{"formula": "proustite (silver thioarsenite)", "case": "As(i)× center, supercell size: 28 atoms", "xc": "DFT (PBEsol)", "largest displacement of a host atom [Å]": 1.524}
{"formula": "Se4Ti5", "sg": "No. 87", "case": "Ti(i)× center, supercell size: 27 atoms", "xc": "r2SCAN meta-GGA", "largest displacement of a host atom [Å]": 0.159}
{"formula": "BiSb3S3Te3", "sg": "P1", "case": "neutral Li interstitial, 30-atom cell", "xc": "PBE+D3(BJ)", "largest displacement of a host atom [Å]": 0.379}
{"formula": "Sr2PbO4-type cadmium stannate", "case": "O(i)× center, supercell size: 28 atoms", "xc": "DFT (PBEsol)", "largest displacement of a host atom [Å]": 0.711}
{"formula": "ordered Zr0.25Ti0.75N", "sg": "No. 65", "case": "B(i)× center, supercell size: 32 atoms", "xc": "DFT (PBE)", "largest displacement of a host atom [Å]": 1.363}
{"formula": "ordered Hf0.5Zr0.5O2", "sg": "No. 115", "case": "V(O)× center (next to 2 Hf), supercell size: 24 atoms", "xc": "DFT (PBEsol)", "largest displacement of a host atom [Å]": 0.074}
{"formula": "bismuth oxyselenide (Bi2O2Se)", "sg": "No. 139", "case": "Cu(i)× center, supercell size: 25 atoms", "xc": "DFT (PBE)", "largest displacement of a host atom [Å]": 0.313}
{"formula": "Y3Au2", "sg": "P4/mbm", "case": "neutral H interstitial, 30-atom cell", "xc": "DFT (PBEsol)", "largest displacement of a host atom [Å]": 0.173}